Computed values

the reaction Rh(MeCp)(chd)(g) + 15/2 H2(g) → Rh(s) + C6H6(g) + 6 CH4(g) (chd: 1,3-cyclohexadiene) was studied in CCSD(T) with measured sublimation enthalpies, where its 298 K reaction enthalpy equals -5.91 eV.

Within CCSD(T) with measured sublimation enthalpies and rev-vdW-DF2's formation energy of the solid, TiI₄(g) + 2 SiCl₄(g) + 6 H₂(g) → TiSi₂(s) + 8 HCl(g) + 4 HI(g) is found to have a 298 K reaction enthalpy of 8.04 eV.

5 Mo(CO)₆(g) + 3/2 Si₂H₆(g) → Mo₅Si₃(s) + 30 CO(g) + 9/2 H₂(g) was studied in CCSD(T) with measured sublimation enthalpies and rev-vdW-DF2's formation energy of the solid, where its 298 K reaction enthalpy equals 8.71 eV.

Within CCSD(T) with measured sublimation enthalpies, the reaction W(CO)6(g) + 2 (CH3)3CNH2(g) → W(s) + 11/4 CH3C(CH2)CH3(g) + 3 CO2(g) + N2(g) is found to have a 298 K reaction enthalpy of -0.33 eV.

the reaction Ni(EtCp)2(g) + 11/2 [AlH(CH3)2]2(g) → NiAl3(s) + 2 Al(EtCp)(CH3)2(g) + 6 Al(CH3)3(g) + 11/2 H2(g) was studied in ωB97M(2) with measured sublimation enthalpies and rev-vdW-DF2's formation energy of the solid (remark: the same calculation in ωB97M-V missed its lab check), where its 298 K reaction enthalpy equals 1.46 eV.

the reaction Ir(MeCp)(cod)(g) + 51/10 N2H4(g) → Ir(s) + 51/5 HCN(g) + 7 H2(g) + 19/5 CH4(g) (cod: 1,5-cyclooctadiene) was studied in ωB97M-V with measured sublimation enthalpies (remark: this method missed its lab check), where its 298 K reaction enthalpy equals 5.38 eV.

the reaction Ni(iPr-dad)2(g) + 12 NH3(g) → Ni(s) + 16 HCN(g) + 26 H2(g) (iPr-dad: 1,4-diisopropyl-1,4-diazabutadiene) was studied in ωB97M-V with measured sublimation enthalpies (remark: this method missed its lab check), where its 298 K reaction enthalpy equals 29.39 eV.

the reaction Cu(hfac)2(g) + 7/3 Al(C2H5)3(g) → CuAl2(s) + 1/3 Al(C2H5)2(hfac)(g) + CF2CCHCCF(g) + 19/3 C2H4(g) + 10/3 CO(g) + 7 HF(g) (hfac: hexafluoroacetylacetonate) was studied in ωB97M(2) with measured sublimation enthalpies and rev-vdW-DF2's formation energy of the solid (remark: the same calculation in ωB97M-V missed its lab check), where its 298 K reaction enthalpy equals 7.25 eV.

the reaction Cu(hfac)2(g) + 14 (CH3)2NNH2(g) → Cu(s) + 14 CH3NCH2(g) + 6 HCN(g) + 4 CO(g) + 13 H2(g) + 4 N2(g) + 12 HF(g) (hfac: hexafluoroacetylacetonate) was studied in ωB97M(2) with measured sublimation enthalpies (remark: the same calculation in ωB97M-V missed its lab check), where its 298 K reaction enthalpy equals 3.37 eV.

the reaction Ru(chd)(CO)3(g) + AlH(CH3)2(g) → RuAl(s) + 1/2 chd(g) + 1/2 C6H6(g) + 3 CO(g) + 2 CH4(g) (chd: 1,3-cyclohexadiene) was studied in ωB97M-V with measured sublimation enthalpies and rev-vdW-DF2's formation energy of the solid (remark: this method missed its lab check), where its 298 K reaction enthalpy equals -1.61 eV.

the reaction TiCl4(g) + 3 SiH3N(CH3)2(g) → TiSi(s) + 3 CH3NCH2(g) + 2 SiCl2(g) + 6 H2(g) was studied in ωB97M(2) with measured sublimation enthalpies and rev-vdW-DF2's formation energy of the solid (remark: the same calculation in ωB97M-V missed its lab check), where its 298 K reaction enthalpy equals 6.55 eV.

the reaction 3 MoO2Br2(g) + 7 SiCl4(g) + 11 H2(g) → Mo3Si(s) + 6 SiBrCl3(g) + 10 HCl(g) + 6 H2O(g) was studied in ωB97M-V with measured sublimation enthalpies and rev-vdW-DF2's formation energy of the solid (remark: this method missed its lab check), where its 298 K reaction enthalpy equals -1.17 eV.